Simulation summary

Crystal & Case & Functional & Length of the longest Al-O bond within the adsorbed species [Å] & Length of the longest C-O bond within the adsorbed species [Å] \\
\hline
Al(CH3CH(CH2)CH3)(acac) adsorbed on Al/Cu-terminated θ-CuAl2(101) & acac: acetylacetonate & rev-vdW-DF2 & 1.86 & 1.48 \\